DFT results

crystal & space group & method & binding energy of a hydrogen-like donor [meV] & orbital radius of a hydrogen-like donor [Å] & static permittivity that screens a point charge \\
\hline
cinnabar HgTe & - & r2SCAN+rVV10 & 6.2 & 36.1 & 32.3 \\
ScIn$_{3}$P$_{4}$ & P6$_{3}$mc & r2SCAN+rVV10 & 137.4 & 4.3 & 12.1 \\
Ca$_{4}$Ga$_{7}$AlO$_{16}$ & P2$_{1}$ & r2SCAN & 61.49 & 10.6 & 11.2 \\
MgHgCd$_{2}$Se$_{4}$ & I$\bar{4}$2m & r2SCAN+rVV10 & 13.6 & 47.8 & 11.1 \\
rock-salt MgSe & Fm-3m & r2SCAN+rVV10 & 19.0 & 22.8 & 16.3 \\
pyrite-type MgSe$_{2}$ & Pa$\bar{3}$ & r2SCAN & 111.6 & 6.5 & 10.0 \\
Sr$_{3}$GeSe$_{3}$S & R3m & r2SCAN+rVV10 & 30.0 & 20.2 & 11.9 \\
Zn$_{4}$In$_{3}$GaAs$_{4}$Te$_{4}$ & P1 & r2SCAN+rVV10 & 5.5 & 100.7 & 13.1 \\
NaAlSe$_{2}$ & Pna2$_{1}$ & r2SCAN & 81.09 & 12.8 & 7.0 \\
Mg$_{3}$ZnSc$_{8}$Se$_{16}$ & P2/m & r2SCAN+rVV10 & 11.4 & 20.9 & 30.1 \\
MgGa$_{2}$GeN$_{4}$ & P$\bar{4}$2m & r2SCAN & 32.6 & 23.4 & 9.4 \\
CuZn$_{2}$AlTe$_{4}$ & I$\bar{4}$2m & r2SCAN+rVV10 & 16.9 & 41.4 & 10.3 \\
Cs2PoTeO6 & Fm-3m & r2SCAN & 0.080 & 397.0 & 236.7 \\
NaLiTlMgSbSe$_{4}$ & R3m & r2SCAN & 0.5 & 162.1 & 102.2 \\
Lu2MgHfN4 & I4/mmm & r2SCAN & 0.9 & 112.0 & 71.8 \\
Ca$_{2}$MgSeS$_{2}$ & P3m1 & r2SCAN & 59.0 & 9.7 & 12.5 \\
HfGe$_{4}$O$_{10}$ & Pnnm & r2SCAN & 24.1 & 18.3 & 16.2 \\
inverse spinel MgIn$_{2}$S$_{4}$ & Imma & r2SCAN+rVV10 & 15.7 & 36.6 & 12.5 \\
HfS$_{3}$ & P2$_{1}$/m & r2SCAN+rVV10 & 211.9 & 3.5 & 9.4 \\
InGaO$_{3}$ & Pna2$_{1}$ & LDA & 8.7 & 44.0 & 19.0 \\
In7AsP6 & R3 & r2SCAN+rVV10 & 5.6 & 100.1 & 12.9 \\
Ba$_{2}$GeO$_{4}$ & Pnma & r2SCAN & 30.61 & 13.3 & 18.0 \\
Ca$_{3}$GeSe$_{2}$S$_{2}$ & Cm & r2SCAN+rVV10 & 19.1 & 26.1 & 14.3 \\
InAlSe$_{2}$ & Pnma & r2SCAN+rVV10 & 45.1 & 8.9 & 17.6 \\